Simulation summary

We ran r²SCAN on an O atom (bonded to 2 In and 2 Ga; 3.32 Å from the defect) at an O vacancy (charge +2; the missing O was bonded to 2 In and 2 Ga; nearest metals In at 1.8 Å, Ga at 2.1 Å, In at 2.2 Å, Ga at 2.6 Å and Ga at 3.4 Å) in a-In-Ga-O (cation ratio In:Ga = 2:1) (remark: such values missed their lab check; a learned potential made the glass; includes a lasting rearrangement of the glass) and found that its ¹⁷O quadrupolar coupling constant C_Q is 1.50 MHz and its η_Q is 0.79.

We ran LAK on r²SCAN geometries on an O atom (bonded to 2 In and 2 Zn; 3.68 Å from the defect) at interstitial H (charge -1; as a hydroxyl; nearest metals Zn at 2.5 Å, Zn at 2.6 Å, Zn at 2.6 Å, In at 2.7 Å and In at 2.7 Å) in amorphous In-Zn oxide (In:Zn = 1:2) (remark: such values missed their lab check; a learned potential made the glass; it may ionize in a larger cell; metals trap two of the electrons, and in HSE06 such forms are almost never as stable as charge +1; includes a lasting rearrangement of the glass) and found that its ¹⁷O quadrupolar coupling constant C_Q is -1.73 MHz.

We ran HSE06 on r²SCAN geometries on an O atom (bonded to 1 Ga and 3 Zn; 3.18 Å from the defect) at an O vacancy holding two H (charge +2; as one H on metal and a hydroxyl; the missing O was bonded to 2 Ga and 1 Zn; nearest metals Ga at 1.7 Å, Zn at 2.0 Å, Ga at 2.9 Å, Zn at 3.0 Å and Ga at 3.3 Å) in a-Ga-Zn-O (cation ratio Ga:Zn = 1:5) (remark: such values missed their lab check; a learned potential made the glass) and found that its ¹⁷O quadrupolar coupling constant C_Q is 1.84 MHz.

We ran HSE06 on r²SCAN geometries on an O atom (bonded to 3 In and 1 Zn; 2.93 Å from the defect) at interstitial H (charge +1; as a hydroxyl; nearest metals In at 2.4 Å, In at 2.6 Å, Zn at 2.8 Å, In at 2.8 Å and In at 2.8 Å) in a-In-Zn-O (cation ratio In:Zn = 5:1) (remark: such values missed their lab check; a learned potential made the glass) and found that its ¹⁷O quadrupolar coupling constant C_Q is -1.67 MHz.

We ran HSE06 on r²SCAN geometries on an O atom (bonded to 2 Ga at 1.77 to 1.79 Å) in Ga2O3 (amorphous) (quenched structure 8, no defects) (remark: such values missed their lab check; a learned potential made the glass) and found that its ¹⁷O quadrupolar coupling constant C_Q is -5.95 MHz.

We ran HSE06 on r²SCAN geometries on an O atom (bonded to 1 In and 2 Ga at 1.81 to 2.21 Å) in amorphous In-Ga oxide (In:Ga = 1:2) (defect-free, quenched sample 6) (remark: such values missed their lab check; a learned potential made the glass) and found that its ¹⁷O quadrupolar coupling constant C_Q is 5.60 MHz.

When an O atom (bonded to 2 Ga and 2 Zn; 3.86 Å from the defect) at interstitial H (charge +1; as a hydroxyl; nearest metals Ga at 2.3 Å, Ga at 2.3 Å, Zn at 2.4 Å, Ga at 2.7 Å and Zn at 3.0 Å) in a-Ga-Zn-O (cation ratio Ga:Zn = 1:1) is calculated with LAK on r²SCAN geometries (remark: such values missed their lab check; a learned potential made the glass; includes a lasting rearrangement of the glass), the ¹⁷O quadrupolar coupling constant C_Q is 3.59 MHz.

When an O atom (bonded to 3 In and 1 Ga at 1.97 to 2.15 Å) in amorphous InGaZnO_x (In/Ga/Zn molar ratio 3/2/1) (quenched structure 3, no defects) is calculated with HSE06 on r²SCAN geometries (remark: such values missed their lab check; a learned potential made the glass; the sign means little, as η is near 1), the ¹⁷O quadrupolar coupling constant C_Q is 0.73 MHz.